(100)-oriented TaWAu surface (P4/nmm), 8.2 Å thick film / HSE06 hybrid DFT / density of states within about 0.2 eV of the Fermi level: 0.508 states/eV per atom
Ti₃Ga₂N (P4₁32), C atom occupying a N lattice site, on 1 of 4 sublattice sites / optB88-vdW (remark: doubtful: it includes the strain energy of another functional's geometry) / substitution energy: 2.6 eV
Ru₃CoAl₄ (P4/mmm), Pt atom occupying a Co lattice site, on 1 of 4 sublattice sites / HSE06 hybrid DFT / substitution energy: -2.1 eV
CmAs, film, in (001) orientation,, around 12 Å in thickness / TM / magnetic moment: 3.5 μB/atom
(112̄0)-oriented MgAgCl₃ surface (R3̄), 13.0 Å thick film / SOGGA / ionization potential: 6.8 eV
CdI2-type HfS₂, Fe atom occupying a Hf lattice site, on 1 of 9 sublattice sites / PBEsol+SOC / net spin moment of the cell: 1.994 μB / largest spin moment on one atom: 1.963 μB / largest orbital moment on one atom, in size: 0.142 μB
MgFe6Ge4 (R-3m) / MACE-MPA-0 (machine-learned potential) / formation energy: -0.1 eV/atom
L21 MnCo₂Ge, Pd atom occupying a Ge lattice site, on 1 of 8 sublattice sites / AM05 / density of states within about 0.4 eV of the Fermi level: 0.630 states/eV per atom / spin polarisation near the Fermi level: 36.43 % / net spin moment of the cell: 37.21 μB / largest spin moment on one atom: 2.831 μB
NaCuTiF₆ (P312) / WC (remark: doubtful: it includes the strain energy of another functional's geometry) / formation energy: -2.8 eV/atom
(001)-oriented KNaZnO₂ surface (C2/c), 8.9 Å thick film / HSE06 hybrid DFT / computed smallest direct gap: 2.998 eV
Ti4C3O (R-3m), neutral Ti vacancy (next to 6 C), 32-atom cell / mBEEF / density of states within about 0.4 eV of the Fermi level: 0.200 states/eV per atom
Hg₂OS (I4̄2d) / GGA-PBEsol / formation energy: -0.2 eV/atom
GdAgCu₄ (F4̄3m), neutral antisite Ag on the Cu sublattice, 24-atom supercell, elemental reference states / HSE06 hybrid DFT (remark: doubtful: it includes the strain energy of another functional's geometry) / formation energy: 0.5 eV
Au₄GeSb₃ (Pm3̄m) / GGA-PBEsol / density of states within about 0.4 eV of the Fermi level: 0.454 states/eV per atom
Ba3Au2Zn2As4 (P-3m1), Cd substituting for Au, 1 in 6 / PET-OMat-S+D3(BJ) (machine-learned potential) / substitution energy: 0.7 eV
(112̄0)-oriented RbAlPH surface (P6₃mc), 5.9 Å thick film / HSE03 / ionization potential: 3.8 eV